formula & symmetry & theory & result \\
\hline
tetragonal Ru4FeTi5 & P4/mmm, no. 123 & r2SCAN & average Bader charge of Ti 1.40 e; average Bader charge of Fe -1.17 e; average Bader charge of Ru -1.46 e \\
CoRuSi & P4/nmm & r2SCAN & average Bader charge of Co -0.12 e; average Bader charge of Ru -0.35 e; average Bader charge of Si 0.48 e \\
monoclinic PtCu2Y2Ba3O10 & C2/m, no. 12 & r2SCAN & average Bader charge of Ba 1.58 e; average Bader charge of Y 2.20 e; average Bader charge of Cu 1.04 e; average Bader charge of Pt 1.45 e; average Bader charge of O -1.27 e \\
hexagonal Ni12Lu2As7 & P-6, no. 174 & r2SCAN & average Bader charge of Lu 1.70 e; average Bader charge of Ni 0.03 e; average Bader charge of As -0.54 e \\
TlPdTeO6 & P-31c & r2SCAN & average Bader charge of Tl 1.51 e; average Bader charge of Pd 1.44 e; average Bader charge of Te 3.29 e; average Bader charge of O -1.04 e \\
monoclinic TiUNaO5 & C2/c, no. 15 & r2SCAN+U & average Bader charge of Na 0.90 e; average Bader charge of U 2.91 e; average Bader charge of Ti 2.29 e; average Bader charge of O -1.22 e \\
Cu4AlSi & Cmcm & r2SCAN & average Bader charge of Cu -0.40 e; average Bader charge of Al 1.53 e; average Bader charge of Si 0.07 e \\
monoclinic NiSrSb & C2/m, no. 12 & r2SCAN+rVV10 & average Bader charge of Sr 1.38 e; average Bader charge of Ni -0.45 e; average Bader charge of Sb -0.93 e \\
tetragonal Nb5Si2P & I4/mcm, no. 140 & r2SCAN & average Bader charge of Nb 0.79 e; average Bader charge of Si -1.18 e; average Bader charge of P -1.58 e \\
Sc6RhAu5 & Cmmm & r2SCAN & average Bader charge of Sc 1.65 e; average Bader charge of Rh -1.60 e; average Bader charge of Au -1.66 e \\
AgMo6Br13 & P-1 & r2SCAN+U+rVV10 & average Bader charge of Ag 0.52 e; average Bader charge of Mo 0.97 e; average Bader charge of Br -0.49 e \\
monoclinic C12H8Ca2O6 & P21/c, no. 14 & r2SCAN+rVV10 & average Bader charge of Ca 1.63 e; average Bader charge of H 0.19 e; average Bader charge of C 0.26 e; average Bader charge of O -1.32 e \\